Computed values

EAM (force field) predicts that PdNi₆Al (space group P4/mmm) (biaxially strained by -0.8% in the (001) plane) has an average volume per atom of 12.0 Å³ per atom.

PET-OMat-S (machine-learned potential) predicts that Cd₂Be₃S₄Te (space group R3m) has a bulk modulus B of 59 GPa.

vdW-DF-C09 predicts that MnCo (space group Amm2) has a computed energy band gap of 0.00 eV.

DFT-PBE predicts that PdNi₃Si₂ (space group P-3m1) has a unit cell dimension a of 3.951 angstrom, a c of 5.299 angstrom, a density ρ of 7.851 g/cm³, an average nearest-neighbor distance ⟨d_NN⟩ of 2.392 angstrom, a min. Si–1NN distance of 2.281 angstrom and a first-shell Si bond distance (max.) of 2.874 angstrom.